Relaxed structures from a DFT study of the reaction O-H* + Si2Cl6 → O-Si(SiCl3)Cl2* + HCl (first ligand exchange; SiCl3 = trichlorosilyl) on TiN(111), with a full layer of O in the places of the next N, and H on one O in three

They can include metastable forms and reference structures, such as a clean host or a free molecule. Learned potentials proposed many of the starting structures, and made any amorphous part.

A slab (Cl5H3N36O24Si2Ti48), relaxed in r2SCAN+rVV10 with the first 48 atoms held:
118
Lattice="10.3475 0 0 -5.1737 8.9612 0 0 0 27.5" pbc="T T F"
O 1.725 0 6
O 6.898 0 6
O -0.862 1.494 6
O 4.311 1.494 6
O 1.725 2.987 6
O 6.898 2.987 6
O -0.862 4.481 6
O 4.311 4.481 6
O -3.449 5.974 6
O 1.725 5.974 6
O -0.862 7.468 6
O 4.312 7.468 6
Ti 3.449 0 6.95
Ti 8.623 0 6.95
Ti 0.862 1.494 6.95
Ti 6.036 1.494 6.95
Ti -1.725 2.987 6.95
Ti 3.449 2.987 6.95
Ti 0.862 4.481 6.95
Ti 6.036 4.481 6.95
Ti -1.725 5.974 6.95
Ti 3.449 5.974 6.95
Ti -4.311 7.468 6.95
Ti 0.862 7.468 6.95
N 0 0 8.169
N 5.174 0 8.169
N 2.587 1.494 8.169
N 7.761 1.494 8.169
N 0 2.987 8.169
N 5.174 2.987 8.169
N -2.587 4.481 8.169
N 2.587 4.481 8.169
N 0 5.974 8.169
N 5.174 5.974 8.169
N -2.587 7.468 8.169
N 2.587 7.468 8.169
Ti 1.725 0 9.389
Ti 6.898 0 9.389
Ti -0.862 1.494 9.389
Ti 4.311 1.494 9.389
Ti 1.725 2.987 9.389
Ti 6.898 2.987 9.389
Ti -0.862 4.481 9.389
Ti 4.311 4.481 9.389
Ti -3.449 5.974 9.389
Ti 1.725 5.974 9.389
Ti -0.862 7.468 9.389
Ti 4.312 7.468 9.389
N 8.619 0 10.614
N 0.865 1.498 10.611
N 6.04 1.492 10.614
N -1.721 2.985 10.614
N 3.458 2.986 10.612
N 0.862 4.478 10.614
N 6.031 4.478 10.614
N -1.732 5.975 10.613
N 3.446 5.977 10.61
N 0.862 7.464 10.61
N 6.033 7.471 10.612
N -1.726 8.956 10.613
Ti -0.009 0.016 11.841
Ti 5.174 0 11.836
Ti 2.593 1.495 11.84
Ti 7.762 1.505 11.832
Ti 5.191 2.97 11.847
Ti 2.592 4.471 11.822
Ti 7.753 4.47 11.847
Ti -0.013 5.973 11.824
Ti 5.17 5.974 11.833
Ti -2.599 7.466 11.832
Ti -0.001 2.983 11.852
Ti 2.58 7.472 11.851
N 4.312 1.506 13.056
N 9.475 1.493 13.085
N 1.705 2.983 13.062
N 6.888 2.985 13.075
N -0.857 4.468 13.056
N 4.307 4.484 13.071
N -3.439 5.987 13.063
N 1.733 5.98 13.061
N -0.858 7.469 13.07
N 4.303 7.453 13.055
N -3.438 8.945 13.063
N 1.726 8.958 13.065
Ti 3.495 0.059 14.25
Ti 0.903 1.421 14.246
Ti 6.009 1.439 14.204
Ti 3.367 2.994 14.241
Ti 8.585 3.023 14.215
Ti 0.907 4.541 14.239
Ti 6.072 4.546 14.243
Ti -1.687 5.909 14.245
Ti 5.968 7.463 14.249
Ti 3.492 8.906 14.248
Ti 3.451 5.976 14.339
Ti 0.855 7.463 14.313
O -2.585 4.488 15.244
O -0.005 5.969 15.242
O -5.165 8.957 15.245
O 2.586 1.493 15.253
O 2.59 4.481 15.262
O 5.171 5.966 15.261
O 2.581 7.475 15.259
O 0.014 8.951 15.275
O 0.007 2.988 15.385
O 5.153 2.992 15.375
O -2.581 7.467 15.385
O 7.723 1.471 15.554
H 0.047 2.972 16.349
H 5.119 3.037 16.34
H -2.568 7.477 16.349
Si 7.617 1.41 17.195
Cl 7.103 3.266 17.928
Cl 9.45 0.981 17.987
Cl 0.793 7.079 18.01
Cl 4.153 0.921 18.102
Si 6.02 0.112 18.334
Cl 6.561 0.406 20.284
